Task: estimate the MACE-MPA-0 (machine-learned potential) result for Ti$_2$LaKO$_6$ (space group I$\bar{4}$2m).
Answer: softest optical mode frequency at q = 0 (negative if unstable) -108.4 cm^-1

Task: estimate the PBEsol result for ordered Cd$_{0.75}$Zn$_{0.25}$S$_{0.5}$Se$_{0.5}$(010) (space group Cm) (d$_{slab}$ = 10.3 Å).
Answer: computed smallest direct gap 1.658 eV

Q: What does optB88-vdW give for the (010) surface of Si2GeC (space group Cm) (5.2 Å film)?
A: The workfunction is 4.57 eV.

Task: estimate the SevenNet-0 (machine-learned potential) result for NaI3O8 (space group P-4).
Answer: formation energy from the elements -0.64 eV per atom

Q: What does PBE give for a neutral N self-interstitial (N$_{\mathrm{i}}$) in cubic boron nitride (B-rich environment, 32 atoms per supercell)?
A: The defect formation energy is 11.35 eV.

Q: What does LDA give for alpha-aluminum(110) (d$_{slab}$ = 5.7 Å) (remark: doubtful)?
A: The N(E) within ~0.2 eV of E$_F$ is 0.440 states/eV per atom.

Task: estimate the PBEsol result for Al$_2$In$_5$P$_7$ (space group Cm).
Answer: computed width of the largest electronic gap close to E$_F$ 1.055 eV and computed highest occupied to lowest unoccupied eigenvalue gap 1.055 eV

Q: What does GFN1-xTB (tight binding) give for B$_{12}$P$_6$As$_3$Bi$_2$Sb (space group Pm)?
A: The directionally averaged hole effective mass (harmonic mean) is 0.246 m₀ and the energy of mixing ΔE$_{mix}$ (reference states: B$_4$P$_2$AsSb and B$_4$P$_2$AsBi, both in space group Pmm2) is -9.644 meV per atom.

Task: estimate the SevenNet-l3i5 (machine-learned potential) result for ordered GaP$_{0.25}$As$_{0.75}$ (space group R3m).
Answer: formation energy from the elements -0.36 eV per atom

Q: What does PET-OMat-S (machine-learned potential) give for ordered GaAs$_{0.2}$Sb$_{0.8}$(010) (space group Cm) (d$_{slab}$ = 4.3 Å)?
A: The surface formation energy is 0.38 J m⁻².

Task: estimate the PET-MAD-S 1.6 (machine-learned potential) result for β-molybdenum disilicide(0001) (space group P6$_2$22) (d$_{slab}$ = 8.8 Å).
Answer: surface formation energy 1.91 J m⁻²

Q: What does r2SCAN give for a (10-10) film of GaN (about 14 Å thick, with In for the outermost Ga)?
A: The electron affinity χ is 4.03 eV.

Task: estimate the PBEsol result for a sheet of In4Te3S.
Answer: alloy formation energy referenced to the corresponding InS and InTe sheets 7.713 meV per atom

Q: What does PBE+D3 give for substitutional As on the Ge site (AsGe) (site 3 of 3) in a sheet of GeP (germanium phosphide) (1 in every 18 substituted)?
A: The cell spin magnetic moment is 1 Bohr magnetons and the largest local magnetic moment (spin contribution) is 0.202 Bohr magnetons.

Q: What does PBEsol give for a neutral Zr-on-Hf antisite (site 2 of 2) in Hf3ZrO8 (space group P-4m2) (48-atom cell)?
A: The avg. 1NN radial relaxation around the defect (+ outward, − inward) is 0.006 Å and the maximum change in position of a host atom is 0.012 Å.

Task: estimate the PBE0@PBE result for cubic cadmium telluride(110) (d$_{slab}$ = 20.6 Å).
Answer: electron affinity χ 3.57 eV
Experiment gives CdTe (F-43m) an electron affinity of 4.28 eV (p-type).